First-principles data

AgPbAlTe<sub>3</sub> (Cm, no. 8)
functional: PBEsol
cell volume per atom: 33.2 Å3/atom

CsNaCdO<sub>2</sub> (C2/m, no. 12)
functional: PBEsol
remark: doubtful
harmonic average of the effective mass of holes over crystal directions: 2.032 m0